Calculated properties

Calculations on a freestanding (-111)-oriented monoclinic ZrO2 (P21/c) thin film with a thickness of 3 cation layers (uncovered surfaces) with HSE06 on r²SCAN+rVV10 geometries (remark: not checked against measurements; the k-mesh can miss a band edge) yield an EA (bulk band edge, mean of both faces) of 2.63 eV. Calculations on the gas-phase reaction Fe(CO)4(NH3) → Fe(CO)4 + NH3 with a collision-limit estimate on ωB97M-V//PBE0-D3(BJ) (remark: not checked against measurements; unsure, as CCSD(T) disagrees; a ground state's spin is unsure) yield a log10(k∞,max/s⁻¹) at 200 °C of 9.2, a log10(k∞,max/s⁻¹) at 300 °C of 10.9 and a log10(k∞,max/s⁻¹) at 400 °C of 12.0. Calculations on (Lu,Nb)-codoped HfO2 in the non-polar Pbcn phase, with Lu on 6.25% and Nb on 6.25% of cation sites (relaxed lattice parameters and positions (zero stress), one Hf28Lu2Nb2O64 SQS, no configurational averaging) with r²SCAN+rVV10 (remark: not checked against measurements) yield a smallest pseudocubic lattice constant of 4.907 Å, a pseudocubic lattice parameter bpc, with apc ≤ bpc ≤ cpc of 5.205 Å and a largest of the three pseudocubic cell lengths of 5.718 Å. With RPBE//rev-vdW-DF2, we obtain for the reaction O3* → O2* + O* on Ir(111) precovered with 5.8 O per nm² (1.03 nm² cell) (remark: no saddle was found on the path) an energy at the proposed path's maximum minus that of the non-interacting adsorbed products of 1.60 eV and a peak energy of the proposed reaction pathway with respect to the gaseous reactant of -1.47 eV. Calculations on Al on Si's site next to interstitial H in β-Si3N4 in P63/m (in its lowest form at each charge) with HSE06 hybrid DFT (remark: the pair may not be bound; not checked against measurements) yield a transition level (0/2-) above Ev of 4.02 eV, a ∂(ε(0/-2) − E_VBM)/∂P of 9 meV/GPa and a d(EC − ET)/dp, 0/-2 level of 5 meV/GPa. With B2GP-PLYP-D3(BJ)//ωB97X-D3(BJ), we obtain for the gas-phase dissociative electron attachment e⁻ + MeCHO → CH2CHO⁻ + H (parent molecule: acetaldehyde) (remark: not checked against measurements) a minimum energy thermochemically required for the reaction at 0 K of 2.20 eV. Calculations on Pb single atom + V_S(top) + V_S(bottom), same column, in free-standing 1H-WS2 monolayer (as adsorbed, periodic sheet model with 79 atoms) with r²SCAN+rVV10 yield a highest occupied eigenvalue aligned to the electrostatic vacuum potential on the atom's side of -5.03 eV and an E_LUMO − E_vac (atom side) of -4.44 eV. With HSE06 hybrid DFT, we obtain for free-standing 2H-WS2 monolayer with In at the W site (remark: the spin is unsure; may be a broken-symmetry spin state; such sites, shapes and spins missed their lab check) a net magnetic moment from spin at q = +1 of 0.0 μB, a net magnetic moment from spin at q = 0 of 1 μB and a net magnetic moment from spin at q = -1 of 0.0 μB. With binary-encounter-Bethe (BEB) theory on Hartree-Fock orbitals with an ωB97M-V threshold, we obtain for gaseous NH3 (name: ammonia) (remark: not checked against measurements) a total electron ionization (EI) cross-section maximum of 3.08 Å² and an electron ionization (EI) cross-section peak energy of 80 eV. Calculations on the Σ29 (423)[11-2] symmetric tilt grain boundary in bcc Ta with LAK + Landauer transport (remark: the same calculation in r2SCAN missed its lab check) yield an area-specific resistance of 0.753 fΩ m², an average probability of electron reflection of 55.2 % and an area-normalized Landauer conductance of 0.7335 ×10¹⁵ S/m². Calculations on the breaking of the Si-Ge bond in a cluster model of SiGe, SiH2(GeH3)-GeH3, on reaction with F⁻ in the aqueous phase (3 additional explicit water molecules, 1 M etchant, associative mechanism) with ωB97M-V/C-PCM//B3LYP-D4 (remark: this method missed its lab check; ωB97M-V's barriers for Ge and SiGe are far above those from measured etch rates) yield a Gibbs energy of activation at 25 °C taken as the largest increase from the reactants or any preceding minimum of 69.3 kJ mol⁻¹ and a lg(k/s⁻¹) per bond from Eyring theory at 25 °C and c(etchant) = 1 mol/L of 0.6. With rev-vdW-DF2, we obtain for the reaction cod* + O* → cyclo[CCH2CH2CHCHCH2CH2CH]* + OH* on Ru(0001) (cod: 1,5-cyclooctadiene) (remark: not checked against measurements) a reaction energy with each species adsorbed separately of 0.30 eV. Calculations on an O atom (bonded to 1 In and 2 Ga; 3.25 Å from the defect) at an O vacancy (charge +2; the missing O was bonded to 1 Ga and 2 Zn; nearest metals Zn at 2.2 Å, Zn at 2.4 Å, Ga at 2.5 Å, Ga at 2.7 Å and Ga at 2.7 Å) in InGaZnO4 (amorphous, quench rate = 270 K/ps) with r2SCAN meta-GGA (remark: such values missed their lab check; a learned potential made the glass; includes a lasting rearrangement of the glass) yield a ¹⁷O QCC (C_Q) of 3.88 MHz and a ηQ of 0.33. With HSE06+rVV10 on r²SCAN+rVV10 geometries, we obtain for Y adatom on free-standing 1H-WS2 monolayer with a WS_6 vacancy, one W removed with all six nearest S (as adsorbed, periodic sheet model with 74 atoms) a highest occupied eigenvalue aligned to the electrostatic vacuum potential on the atom's side of -5.88 eV and an E_LUMO − E_vac (atom side) of -4.99 eV. With r2SCAN meta-GGA, we obtain for F-doped amorphous In-Zn-O (one F_O, In:Zn = 1:5) (charge -1, as a fluoride ion, with two electrons trapped near it, with F bonded to Zn at 2.00 Å, Zn at 2.00 Å, Zn at 2.37 Å, Zn at 2.40 Å) (remark: a learned potential made the glass; in a larger cell the conduction band may take its electrons) a highest local vibrational mode frequency of the defect (harmonic, frozen host) of 365 cm-1 and an atoms-in-molecules (AIM) charge on that fluorine atom of -0.80 e. Calculations on the etch step F2(g) → F (on a further Si and a further Si) + F (on a further Si), with the surface's Si-Si parted (the first reaction of F2 near the C-Si back bond of (*Si)CF3; once the site has reacted with 2 F2; C in place of the reacting Si atom) on Si(100)-(2×1), with one F on each dimer atom (1.18 nm² cell) with r²SCAN+rVV10 (remark: the saddle may be that of another motion) yield a TS bond distance of the F–F bond cleaved in the reaction of 1.41 Å.